DFT results

LaOsSi3 in I4mm, #107, -3% isotropic strain within the (001) plane; optB88-vdW; softest optical mode frequency at q = 0 (negative if unstable): 121.6 cm⁻¹
Ti3Au2Ga in P4/mmm; HSE06; near-Fermi-level density of states (DOS, window half-width ≈ 0.2 eV): 0.812 states/eV per atom
TaAu in P4/mmm, #123, in the TaPt lattice; EAM (force field) (remark: doubtful: it relaxed to a cell whose proportions differ from the given one's by over 8%; without LO-TO splitting); ω_max(Γ): 147 cm⁻¹
BaSeBr in Immm, #71, uniaxial strain ε = -3% along [010]; PBEsol; calculated electronic band gap: 1.32 eV
ordered CaGaAlSe3.5S0.5 in Pm, #6; r2SCAN+rVV10 (remark: doubtful); harmonic average of the effective mass of holes over crystal directions: 1.101 m₀
MgZn2Al3 in Cmmm, #65; PBEsol; volume per atom: 16.4 Å³/atom
MgZn2STe2 in Imm2, #44; PBEsol; volume per atom: 26.2 Å³/atom
SrMn2Sb2 in P-3m1, #164; MS-B86bl (remark: not the ground state; doubtful: it relaxed to a cell whose proportions differ from the given one's by over 8%); volume per atom: 29.3 Å³/atom
SrCa2Te3 in P-3m1; MACE-MPA-0+D3(BJ) (machine-learned potential); C44: 34.24 GPa; ν_VRH: 0.225; speed of sound (longitudinal, polycrystalline): 3.961 km s⁻¹; transverse elastic wave velocity in the polycrystal: 2.360 km s⁻¹; Debye temperature (elastic): 243.0 K
Zr4Nb3VW4 in P2/m, #10; PET-OMAD-S (machine-learned potential); transverse elastic wave velocity in the polycrystal: 2.010 km s⁻¹; Debye temperature (elastic): 255.9 K
Ba2SF2 in P-3m1, #164, in the Sr2SF2 lattice; PBEsol (remark: without LO-TO splitting); ω_max(Γ): 320 cm⁻¹
ordered Hf1.5Zr0.5Rh in P4mm, #99; HSE06; near-Fermi-level density of states (DOS, window half-width ≈ 0.4 eV): 0.556 states/eV per atom